First-principles data

## H:InP(001)-2×2, neutral Se atom on P's site, one H per dimer, 1.39 nm² cell
RPBE//r2SCAN+rVV10 results
remark: r2SCAN+rVV10 missed its lab check; includes a rearrangement of the surface
segregation energy from the ninth atomic layer to the top atomic layer (a covered site) (negative if favourable): 0.23 eV